Simulation summary

With r2SCAN and r2SCAN+rVV10, we obtain for La5InTe8 in I-4 an electronic permittivity of 11.6, an ionic permittivity of 12.8, a refractive index of 3.41, a birefringence of 0.090, a reflectance below the gap of 0.299 and an electronic polarisability of 85.1 Å³ per formula unit.

With DFT-HSE06, we obtain for MoVFeO7 in P-1, No. 2 an electronic permittivity of 4.00, a refractive index of 2.00, a birefringence of 0.141, a reflectance below the gap of 0.111 and an electronic polarisability of 17.2 Å³ per formula unit.

With DFT-r2SCAN, we obtain for h-WO3 in P6/mmm, No. 191 (remark: has imaginary modes) an electronic permittivity of 6.72, a refractive index of 2.59, a birefringence of 0.136, a reflectance below the gap of 0.197, an electronic polarisability of 9.35 Å³ per formula unit and a highest polar longitudinal frequency of 925 cm-1. Experimentally, WO3 (P21/c) has an electronic permittivity of 5 (300 K), a refractive index of 2.3 and a size of the birefringence of 0.42 (single crystal, 298 K, maximum birefringence, modified Chaulnes method).

Calculations on Y2Hf2O5Se2 in I4/mmm with DFT-HSE06 yield an electronic permittivity of 4.99, a refractive index of 2.23, a birefringence of 0.102, a reflectance below the gap of 0.146 and an electronic polarisability of 25.8 Å³ per formula unit.

Calculations on HIO3 in P212121, No. 19 with DFT-HSE06 yield an electronic permittivity of 3.85, a refractive index of 1.96, a birefringence of 0.158, a reflectance below the gap of 0.105 and an electronic polarisability of 6.95 Å³ per formula unit. Experimentally, it has a refractive index of 1.98 (α, at 633 nm) and a size of the birefringence of 0.1371 (α, single crystal, at 1064 nm).

With r2SCAN and HSE06, we obtain for ZnCu2O3 in Pmmn, No. 59 an electronic permittivity of 5.04, an ionic permittivity of 7.49, a refractive index of 2.24, a birefringence of 0.375, a reflectance below the gap of 0.147 and an electronic polarisability of 8.41 Å³ per formula unit.

With DFT-HSE06, we obtain for MoO3-II in P21/m an electronic permittivity of 4.68, a refractive index of 2.16, a birefringence of 0.295, a reflectance below the gap of 0.135 and an electronic polarisability of 6.50 Å³ per formula unit. Measurements on MoO3 (Pnma) find an electronic permittivity of 5.7 and a refractive index of 2.3.

Calculations on Ir2S3 in R-3c with DFT-HSE06 yield an electronic permittivity of 13.3, a refractive index of 3.64, a birefringence of 0.082, a reflectance below the gap of 0.324 and an electronic polarisability of 15.7 Å³ per formula unit.

Calculations on C4H8Cl2NpO3 in C2/c, No. 15 with r2SCAN+rVV10 and HSE06 yield an electronic permittivity of 2.82, an ionic permittivity of 2.49, a refractive index of 1.68, a birefringence of 0.190, a reflectance below the gap of 0.064 and an electronic polarisability of 19.2 Å³ per formula unit.

With r2SCAN+U and HSE06, we obtain for NiTi4P6O24 in R-3, No. 148 an electronic permittivity of 3.37, an ionic permittivity of 8.25, a refractive index of 1.84, a birefringence of 0.034, a reflectance below the gap of 0.087 and an electronic polarisability of 45.9 Å³ per formula unit.

Calculations on Y4N2Te2Se in C2/m, No. 12 with DFT-r2SCAN yield an electronic permittivity of 8.20, an ionic permittivity of 17.4, a refractive index of 2.86, a birefringence of 0.342, a reflectance below the gap of 0.233 and an electronic polarisability of 36.8 Å³ per formula unit.

Calculations on VMgSi2O6 in C2/c, No. 15 with r2SCAN+U and HSE06 yield an electronic permittivity of 2.90, an ionic permittivity of 3.31, a refractive index of 1.70, a birefringence of 0.016, a reflectance below the gap of 0.068 and an electronic polarisability of 10.3 Å³ per formula unit.

With DFT-r2SCAN, we obtain for Aurivillius-phase Ta2Bi2BaO9 in I4/mmm, No. 139 (remark: has imaginary modes) an electronic permittivity of 5.57, a refractive index of 2.36, a birefringence of 0.104, a reflectance below the gap of 0.164, an electronic polarisability of 27.7 Å³ per formula unit and a highest polar longitudinal frequency of 791 cm-1.

With r2SCAN+U and HSE06, we obtain for KNiPO4·H2O in Pmn21, No. 31 an electronic permittivity of 2.64, an ionic permittivity of 4.41, a refractive index of 1.63, a birefringence of 0.057, a reflectance below the gap of 0.057 and an electronic polarisability of 9.08 Å³ per formula unit.

With DFT-r2SCAN, we obtain for cubic perovskite GaLaO3 an electronic permittivity of 4.78, an ionic permittivity of 85.1, a refractive index of 2.19, a birefringence of 0.000, a reflectance below the gap of 0.138 and an electronic polarisability of 7.76 Å³ per formula unit.

With r2SCAN+U and HSE06, we obtain for FeMgP2O7 in P-1, No. 2 an electronic permittivity of 2.78, an ionic permittivity of 4.31, a refractive index of 1.67, a birefringence of 0.033, a reflectance below the gap of 0.062 and an electronic polarisability of 10.8 Å³ per formula unit.

With DFT-HSE06, we obtain for Gd6Cs2N2Te7 in C2/m, No. 12 an electronic permittivity of 6.21, a refractive index of 2.49, a birefringence of 0.247, a reflectance below the gap of 0.183 and an electronic polarisability of 85.6 Å³ per formula unit.

Calculations on ScAlB2O6 in R-3, No. 148 with DFT-HSE06 yield an electronic permittivity of 3.23, a refractive index of 1.80, a birefringence of 0.075, a reflectance below the gap of 0.081 and an electronic polarisability of 9.09 Å³ per formula unit.

Calculations on BaGe2O5 in Cmce, No. 64 with DFT-HSE06 yield an electronic permittivity of 3.60, a refractive index of 1.90, a birefringence of 0.082, a reflectance below the gap of 0.096 and an electronic polarisability of 10.9 Å³ per formula unit.

With DFT-r2SCAN, we obtain for Nb2FePdSn2 in I-42d an electronic permittivity of 24.5, an ionic permittivity of 15.8, a refractive index of 4.95, a birefringence of 0.030, a reflectance below the gap of 0.441 and an electronic polarisability of 23.8 Å³ per formula unit.

Calculations on sternbergite (Fe2AgS3) with DFT-HSE06 yield an electronic permittivity of 7.83, a refractive index of 2.80, a birefringence of 0.519, a reflectance below the gap of 0.224 and an electronic polarisability of 20.5 Å³ per formula unit.

Calculations on MnAlSiO5 in Pnnm with r2SCAN+U and HSE06 yield an electronic permittivity of 3.08, an ionic permittivity of 4.04, a refractive index of 1.76, a birefringence of 0.143, a reflectance below the gap of 0.075 and an electronic polarisability of 9.00 Å³ per formula unit.

Calculations on C16H8O10V2 in I4122 with r2SCAN+rVV10 and HSE06 yield an electronic permittivity of 2.15, an ionic permittivity of 0.68, a refractive index of 1.47, a birefringence of 0.163, a reflectance below the gap of 0.036 and an electronic polarisability of 45.5 Å³ per formula unit.

With DFT-r2SCAN, we obtain for Dion–Jacobson phase Nb3Sr2CsO10 (remark: has imaginary modes) an electronic permittivity of 4.28, a refractive index of 2.07, a birefringence of 0.137, a reflectance below the gap of 0.121, an electronic polarisability of 29.9 Å³ per formula unit and a highest polar longitudinal frequency of 940 cm-1.